Simulation summary

Within ωB97X-D3(BJ), the complex formed between WCl5 and HOSiH2OSiH2OH in the gas phase before they react to yield W(OSiH2OSiH2OH)Cl4 and HCl (doublet; path: proton relay through the neighboring OH; second reactant: a molecular model of a pair of neighbouring silanols; surface modeled: silica) is found to have a scissile W–Cl bond distance of 2.32 Å, a Mayer bond order of the W–Cl bond broken in the reaction of 1.03, a H-O distance (shorter bond that the reaction breaks) of 0.96 Å, a H-O Mayer bond order (shorter bond that the reaction breaks) of 0.94, a H-O distance (longer bond that the reaction breaks) of 0.99 Å and a H-O Mayer bond order (longer bond that the reaction breaks) of 0.83. Fe-doped, O-deficient tetragonal HfO2 (P42/nmc) with Fe on 6.25% of cation sites and compensating vacancies on 1.56% of O sites (cell and ions relaxed to zero stress, single Hf30Fe2O63 SQS cell) was studied in DFT (r2SCAN) (remark: not checked against measurements; the tetragonal cell is distorted, and is tetragonal only on average), where its shortest pseudocubic lattice parameter equals 5.067 Å, its intermediate pseudocubic lattice parameter equals 5.084 Å and its max(apc, bpc, cpc) equals 5.186 Å. The point defect V(Al) in AlAs (most stable configuration of each charge state) was studied in hybrid DFT (HSE06) (remark: the same atoms are lower as another defect; the spin is unsure; not checked against measurements), where its CTL (+1/0) referenced to the valence band edge, cell volume changed hydrostatically by -1.5% equals 0.011 eV, its CTL (+1/0) referenced to the valence band edge, cell volume changed hydrostatically by +1.5% equals 0.159 eV, its defect level (+1/0) above Ev with +2% biaxial strain in the (001) plane, in the energetically preferred orientation equals 0.102 eV, its Fermi level above EV at which the stable charge state changes between +1 and 0, for the lowest-energy defect orientation at -1% strain under uniaxial stress along [110] equals 0.008 eV and its Fermi level above EV at which the stable charge state changes between +1 and 0, for the lowest-energy defect orientation at +1% strain under uniaxial stress along [110] equals 0.090 eV. Within transition-state theory on rev-vdW-DF2//r2SCAN+rVV10, Mo(CO)6 adsorbed on a full inhibitor layer of benzaldehyde (bound by benzaldehyde → C7H5O* + ½ H2; 2.0 per nm²), less one molecule per cell, on bare W(110) (1.48 nm² cell, gas at 10 Pa) (remark: not checked against measurements; the adsorbed molecule has taken so much charge that it has all but reacted; with estimated vibrations) is found to have a log10 θeq of the intact molecule at 250 °C, neglecting reactions of 0.0. Within scalar-relativistic r2SCAN, a single gas-phase pair of neutral He and Pt atoms (in the lowest electronic state located) is found to have a splitting between the two lowest-energy electron configurations found (R = 2.6 Å) of 0.02 eV. Within DFT (r2SCAN), an In atom (neighbours O at 2.08, 2.15, 2.19, 2.23, 2.30 and 2.32 Å; nearest metal Ga at 3.17 Å; 4.19 Å from the defect) at an O vacancy (charge +1; the missing O was bonded to 1 In and 2 Zn; nearest metals Zn at 1.8 Å, In at 1.8 Å, Zn at 1.9 Å, Ga at 3.5 Å and Ga at 3.7 Å) in amorphous In-Ga-Zn oxide (In:Ga:Zn = 1:2:1) (remark: not checked against measurements; a learned potential made the glass; this method's Ga and In couplings were 30 to 70% too small in two measured radicals; the isotropic part lacks core polarization; this form is never the stable one in HSE06) is found to have an isotropic hyperfine interaction with the indium-115 nucleus of 148 MHz, a ¹¹⁵In hyperfine interaction along the principal axis of weakest coupling of 144 MHz, an intermediate-magnitude principal value of the ¹¹⁵In hyperfine tensor of 145 MHz and a strongest principal hyperfine coupling to the indium-115 nucleus of 156 MHz. An ordered monolayer of the thiol C12H23F3S (R-SH → RS* + ½ H2, R = 12,12,12-trifluorododecyl) on Ru(0001) (clean surface) was studied in rev-vdW-DF2 (remark: not checked against measurements; a small difference, which magnifies errors), where its differential reaction energy per molecule from 3.17 to 3.97 molecules/nm² (negative = favorable) equals -2.7 eV and its differential reaction energy per molecule from 3.97 to 4.54 molecules/nm² (negative = favorable) equals -3.2 eV. the decomposition of an adsorbed C6 chain to adsorbed CCCC and adsorbed C2 on aluminum-terminated Al3Ti(110) (chain-C6: a chain of bare carbon atoms) was studied in rev-vdW-DF2 (remark: not checked against measurements), where its reaction energy for separately adsorbed reactants and products equals 0.32 eV. Within scalar-relativistic ωB97M-V, a single gas-phase pair of neutral V and Se atoms (classical trajectories on the repulsive branch of the lowest potential curve found, at the stated c.m. energy) (remark: not checked against measurements) is found to have a transport cross-section σtr at E = 100 eV of 3.86 Å², a transport cross-section σtr at E = 300 eV of 2.36 Å², a transport cross-section σtr at E = 1000 eV of 1.19 Å² and a transport cross-section σtr at E = 3000 eV of 0.593 Å². the formation of MoO(N(CH3)2)F3 and SiH3F from MoOF4 and SiH3N(CH3)2 by gas-phase ligand exchange was studied in ωB97X-D3(BJ), where its length of the reacting Mo–F bond in the first reactant equals 1.84 Å, its Mo–F Mayer bond order in the first reactant (reacting bond) equals 0.90, its net charge on the Mo atom in reactant 1 by Hirshfeld partitioning equals 1.13 e, its bond distance d(Si–N) (reactant 2, reacting bond) equals 1.72 Å, its second-reactant Mayer bond order for the Si–N bond that undergoes reaction equals 1.11 and its q(Si) (Hirshfeld, second reactant) equals 0.34 e. Within transition-state theory on r2SCAN+rVV10, the reaction MoOCl4 → MoOCl3* + Cl* at a full inhibitor layer of ethanol (bound by EtOH → C2H5O* + ½ H2; 5.9 per nm²), less one molecule per cell, on bare (110) face of molybdenum (lateral cell area 1.54 nm², under 10 Pa of gas) (remark: not checked against measurements; an upper limit; other bonds change too; the adsorbed precursor is ionized, so this holds only at about one per cell; the inhibitors move aside, over an unknown barrier; the reference layer relaxed to a lower form; with estimated vibrations) is found to have a base-10 logarithm of the per-site net rate in s⁻¹ at 250 °C, assuming no competing reactions of 4.2, a base-10 logarithm of the per-site net rate in s⁻¹ at 400 °C, assuming no competing reactions of 4.1 and a base-10 logarithm of the per-site net rate in s⁻¹ at 550 °C, assuming no competing reactions of 4.1. An O atom (bonded to 1 In, 1 Ga and 1 Zn; 3.16 Å from the defect) at interstitial H (charge -1; as H on metal; nearest metals Zn at 1.6 Å, Ga at 2.4 Å, Ga at 2.6 Å, Zn at 3.3 Å and Zn at 3.4 Å) in a-InGaZnO4 model prepared by cooling at 270 K/ps was studied in HSE06 on r2SCAN geometries (remark: such values missed their lab check; a learned potential made the glass; usually not the lowest form at this charge; includes a lasting rearrangement of the glass), where its ¹⁷O quadrupole coupling C_Q (eQV_zz/h) equals 5.37 MHz. H4Li4Rh (space group I4/m) (r2SCAN-optimized geometry) was studied in r2SCAN + SOC + Boltzmann transport with a constant relaxation time (remark: the same calculation in r2SCAN missed its lab check on Hall coefficients for a constant mean free path; a component's sign depends on the scattering that is assumed), where its initial slope dρ_H/dB of the ordinary Hall resistivity for B ∥ a at 295 K (negative if electron-like) equals 0.290 ×10⁻¹⁰ m³/C, its RH (ordinary, B → 0, B ∥ c, T = 295 K, negative if electron-like) equals -7.55 ×10⁻¹⁰ m³/C and its ordinary ⟨RH⟩ (295 K, B → 0, orientation average) equals -2.32 ×10⁻¹⁰ m³/C. hydroxylated monoclinic HfO2(-111), with 2.3 terminal OH and 2.3 bridging OH per nm², after adsorbing 1.5 HCl per nm² (1.31 nm² cell) was studied in HSE06//r2SCAN+rVV10, where its E_HOMO of the slab (vs. vacuum level) equals -7.81 eV and its LUMO level of the slab relative to vacuum equals -2.09 eV. The point defect Bi(Mg) in MgO (charge state +1) was studied in DFT (PBEsol), where its separation between the bismuth atom and each of its 6 nearest oxygen atoms equals 2.25 Å and its force constant k of the Bi–O stretch (6 nearest O atoms) equals 6.6 eV/Å². Within LAK on r2SCAN geometries, the 24 In atoms in In-Ga-Zn oxide (amorphous, 2:3:1 metal atomic ratio) (non-defective cell, melt-quench realization 1) (remark: such values missed their lab check, which had only other elements; a learned potential made the glass) is found to have an average absolute nuclear quadrupole coupling constant C_Q of ¹¹⁵In across all sites of 199 MHz, a mean absolute ¹¹⁵In quadrupolar coupling constant C_Q over the 11 sites coordinated by 5 O atoms of 195 MHz and a mean absolute ¹¹⁵In quadrupolar coupling constant C_Q over the 12 sites coordinated by 6 O atoms of 203 MHz. A C atom (bonded to O and Co, and to Ni of the surface) of intact adsorbed CoCp(CO)2 on clean NiSi(010) (Pnma setting, b the shortest axis) (θ = 0.89 nm⁻²) was studied in RPBE ΔSCF on r2SCAN+rVV10 geometries (remark: not checked against measurements; the thin slab distorts; the surface is metastable, as it has a lower form; partly dissociated, with a bond stretched by over 18%; a bond of the surface opens), where its ΔBE(C 1s) vs. C bonded to O and Co in CpCo(CO)2(g), adsorbate-free work function added equals -2.28 eV. Within DFT (PBEsol), the point defect Ge(Al) in CsCl-type AlRu (remark: not checked against measurements) is found to have an isotropic elastic dipole (positive for lattice expansion) of 0.0 eV. a free-standing ZrO2 slab (parent phase: cubic Fm-3m, orientation: (100), cation layers: 6) (bare surfaces, constrained to its original symmetry) was studied in r2SCAN+rVV10 (remark: not checked against measurements; keeps its phase only while its symmetry is held), where its avg. bond length of surface O (CN = 2) equals 1.96 Å, its avg. Bader charge of surface O (CN = 2) equals -1.20 e, its avg. bond length of surface O (CN = 4) equals 2.26 Å and its avg. Bader charge of surface O (CN = 4) equals -1.39 e. the gas-phase reaction NHCHCHNH → NHCHCNH + H was studied in a collision-limit estimate on PBE0-D3(BJ) with Lindemann falloff (remark: not checked against measurements), where its log10 of an upper bound on the rate constant in s⁻¹ at 300 °C, in 100 Pa of N2 equals -16.5. A free-standing 0.96 nm diameter [0001] nanowire of Pd2Si (space group P-62m) (18 atoms per repeat, as Pd12Si6, 300 K, current along the wire) was studied in RPBE on rescaled r2SCAN geometries (remark: not checked against measurements), where its ballistic conductance G with a rigid -0.2 eV shift of the Fermi level equals 5.56 G₀, its ballistic conductance G with a rigid -0.1 eV shift of the Fermi level equals 6.07 G₀, its ballistic conductance G with a rigid +0.1 eV shift of the Fermi level equals 4.65 G₀ and its ballistic conductance G with a rigid +0.2 eV shift of the Fermi level equals 5.18 G₀. Within harmonic transition-state theory on optB88-vdW//rev-vdW-DF2, CCHCHCCHC* → CCHCHC* + CHC* on the Si-terminated C49-TiSi2(021) surface (a < c < b) (remark: the same calculation in rev-vdW-DF2 missed its lab check on barriers) is found to have a log10 of the rate constant of the forward reaction in s⁻¹ at 200 °C of -0.3, a log10 of the rate constant of the forward reaction in s⁻¹ at 300 °C of 1.9, a log10 of the rate constant of the forward reaction in s⁻¹ at 400 °C of 3.5 and a log10 of the reverse rate coefficient in s⁻¹ per surface site at 300 °C, for unit coverages of the reacting species of 4.9. Within harmonic transition-state theory on rev-vdW-DF2, the reaction Si2H6* → 2 SiH3* on Si-terminated NiSi2(111) precovered with 3.3 acac per nm² (1.54 nm² cell, acac: acetylacetonate) (remark: this method missed its lab check on clean surfaces' barriers) is found to have a log10 of the rate constant of the forward reaction in s⁻¹ at 200 °C of -3.1, a log10 of the rate constant of the forward reaction in s⁻¹ at 300 °C of -0.8, a log10 of the rate constant of the forward reaction in s⁻¹ at 400 °C of 0.8, a log10 of the reverse rate coefficient in s⁻¹ per surface site at 300 °C, for unit coverages of the reacting species of -5.1 and a common logarithm of the reaction probability per surface collision from the gas phase at 300 °C, layer blocking not included of -13.4. the gas-phase dissociative ionization e⁻ + Zr(MeCp)2Me → Zr(MeCp)2⁺ + CH3 + 2 e⁻ was studied in ωB97M-V//ωB97X-D3(BJ) (remark: not checked against measurements), where its thermochemical reaction threshold ΔE(0 K) equals 8.03 eV. The reaction Cl* + H* → HCl(g) (recombinative desorption) at the two atoms of one dimer (Ge-Cl and Ge-H) on otherwise clean Ge(001)-2×1, strained by −3.0% in its plane (2.41 nm² cell) was studied in rev-vdW-DF2//r2SCAN+rVV10 (remark: not checked against measurements), where its overall reaction energy, products separated equals 1.55 eV, its ΔEr to the adsorbed product state, prior to desorption equals 1.30 eV and its energy of desorption of the gaseous product equals 0.25 eV. Within ωB97X-D3(BJ), gaseous GaCl2Br⁺ (doublet, cation of: bromodichlorogallium) is found to have a minimum Ga–Cl distance between central atom and ligand of 2.041 Å, a longest center-to-ligand Ga–Cl distance of 2.123 Å, a distance between Ga and Br of 2.348 Å, a θ_min(Br–Ga–Cl) of 81 degrees, a maximum Br–Ga–Cl valence angle of 134 degrees and a ∠Cl–Ga–Cl of 145 degrees. polar orthorhombic (Pca21) ZrO2 with Sc on 12.5% of the cation sites and Nb on 12.5% of the cation sites (stress-free, one quasi-random Zr24Sc4Nb4O64 cell, uniform polarization reversal with the polar and spacer layers swapping roles) was studied in DFT (PBEsol) (remark: not checked against measurements; another path to the same state is lower), where its energy barrier to polarisation reversal, ΔEb equals 81.8 meV per formula unit. A C atom (in a molecule with no bond to the surface; bonded to 3 H and N; one of 6 alike) of intact adsorbed HfCp(NMe2)3 on low-cristobalite SiO2 (101) facet terminated by single silanols at 4.9/nm² (θ = 0.61 nm⁻²) was studied in HSE06 ΔSCF on r2SCAN+rVV10 geometries (remark: not checked against measurements), where its shift in C 1s core-electron binding energy (CEBE) from C coordinated to 3 H and one N in an isolated HfCp(NMe2)3 molecule equals 0.61 eV. ZrO2 (polar orthorhombic, Pca2_1) co-doped with Y on 3.12% and Ga on 3.12% of cation sites, with charge-compensating vacancies on 1.56% of the O sublattice (cell and ions relaxed to zero stress, single Zr30YGaO63 SQS cell) was studied in r2SCAN+rVV10, where its average low-frequency dielectric constant at constant strain equals 26.3, its εaa(0) at fixed strain, a being the long axis equals 21.5, its static dielectric constant along b at fixed strain equals 26.8 and its static k value along the polar c axis at fixed strain equals 30.4. Within r2SCAN+rVV10, a short-circuited thin-film capacitor of (001)-oriented P4mm KNbO3 contacted by the MoO2 planes of two SrMoO3(001) electrodes (17 cation planes thick, ending in KO, cubic perovskite SrMoO3 strained to fit the film, abrupt single-domain model, planes counted from the interface that the polarization points away from) (remark: not checked against measurements) is found to have a mean net Bader charge on the cations of cation layer 1 of 0.84 e, a mean net Bader charge on the cations of cation layer 2 of 2.84 e, a mean net Bader charge on the cations of cation layer 3 of 0.83 e, a mean net Bader charge on the cations of cation layer 4 of 2.85 e, a mean net Bader charge on the cations of cation layer 5 of 0.83 e and a mean net Bader charge on the cations of cation layer 6 of 2.86 e. Within hybrid DFT (HSE06), an adjacent V_W–H_ad pair in a free-standing 2H-WSe2 monolayer (remark: the spin is unsure; such sites, shapes and spins missed their lab check) is found to have a total spin magnetization for charge state -2 of 1 μB. Within ωB97M(2)//PBE0-D3(BJ), the gas-phase reaction TeH(NMe2) → Te + HNMe2 (remark: not checked against measurements; the products need a change of spin) is found to have a one-step enthalpy of the transition state relative to the reactants at 298 K of 136.0 kJ/mol.